DFT results

1. gaseous Ru(Me-amd)2(CO)2, name: dicarbonylbis(N,N'-dimethylacetamidinato)ruthenium: r2SCAN-D4//ωB97X-D3(BJ) (remark: not checked against measurements) ionisation energy (vertical) 6.69 eV, adiabatic IE 6.55 eV, EA (adiabatic) 0.35 eV, VDE of the anion 1.95 eV